ScAuZn (space group P-62m, No. 189) by optB88-vdW -> calculated VBM–CBM gap 0.00 eV
MgNi5Te6 (space group P-31m, No. 162) by DFT-PBEsol -> mass density 7.952 g/cm3, nearest-neighbor distance averaged over all atoms 2.637 Å, cell parameter a 7.002 Å, c-axis lattice parameter 5.329 Å, average distance d_avg from Mg to the 6 nearest atoms 2.750 Å, average distance d_avg from Ni to the 6 nearest atoms 2.661 Å
Nb4AuZnC2 (space group P-6m2) by DFT-HSE06 -> D(E) averaged from about 0.4 eV below to about 0.4 eV above EF 0.385 states/eV per atom
Ti2RhC (space group R-3m, No. 166), (11-20)-oriented surface, 4.4 Å thick by DFT-r2SCAN -> D(E) averaged from about 0.2 eV below to about 0.2 eV above EF 0.983 states/eV per atom